Computed values

* 3C-carborundum [F-43m, No. 216], complex formed by a silicon monovacancy and phosphorus on the silicon site, 3C polytype, charge 0, spin 3/2, about Cs symmetry, nucleus: Si with 4 C at 1.83 to 1.92 Å, 4.91 Å from the atom with the most spin, mean of 2 alike: HSE06 net spin within the atom's Voronoi cell 0.007 electrons, net s-electron spin within the atom's projector augmented-wave sphere -0.003 electrons, integrated p spin density inside the atomic PAW sphere -0.007 electrons, d-projected spin magnetization within the atom's PAW sphere 0.010 electrons
* monoclinic HfO2 [P21/c], Nb on Hf's site next to Si on Hf's site, charge 0, spin 1/2, about C1 symmetry, nucleus: Nb with 7 O at 2.01 to 2.27 Å, part of the defect and with the most spin: r²SCAN on HSE06 geometries net spin within the atom's Voronoi cell 0.737 electrons
* monoclinic zirconium oxide, complex formed by nitrogen on the oxygen site and fluorine on the oxygen site, charge -1, spin 1/2, on the O site with 4 Zr at a mean 2.21 Å and the O site with 3 Zr at a mean 2.09 Å, about C1 symmetry, nucleus: Zr with 7 O at 2.08 to 2.26 Å, 3.24 Å from the atom with the most spin: DD-PBE0 on HSE06 geometries net spin within the atom's Voronoi cell 0.177 electrons
* ordered Hf0.5Zr0.5O2 [Pc, No. 7], complex formed by scandium on the hafnium site and carbon on the oxygen site, polar orthorhombic phase, Hf and Zr in alternate (001) planes, charge 0, spin 1/2, on the O site with 2 Hf and 1 Zr at a mean 2.11 Å, about C1 symmetry, nucleus: Hf with 6 O at 2.09 to 2.39 Å and 1 C at 2.23 Å, 2.23 Å from the atom with the most spin: HSE06 (remark: this charge is never the stable one) net spin within the atom's Voronoi cell 0.082 electrons, net s-electron spin within the atom's projector augmented-wave sphere 0.005 electrons, integrated p spin density inside the atomic PAW sphere 0.009 electrons, d-projected spin magnetization within the atom's PAW sphere 0.061 electrons